According to ωB97X-D3(BJ), the MoF4I···AlFI2 product complex formed by gas-phase ligand exchange between MoF5 and AlI3 (spin doublet) has a sum of atomic spin populations over the first reactant of 0.89.